First-principles data

Formula & Space group & System & experiment & Method & Remark & Result \\
\hline
strontium difluoride (SrF$_2$) & Pmc2$_1$, No. 26 & - & SrF2 (Fm-3m): formation enthalpy = -289 kcal/mol (298 K) & PBEsol & doubtful: it includes the strain energy of another functional's geometry & formation energy -3.74 eV/atom \\
burnt lime (CaO) & - & ultrathin sheet & - & PBE & - & ionization potential 3.82 eV \\
niobium monophosphide (NbP) & I4$_1$md, No. 109 & +1.5% isotropic strain within the (100) plane & - & PBE & - & volume 16.3 Å³/atom \\
In$_3$GaTe$_2$S$_2$ & P3m1, No. 156 & +1.5% isotropic strain within the (0001) plane & - & r2SCAN+D3(BJ) & - & strain normal to the (0001) plane -0.959 % \\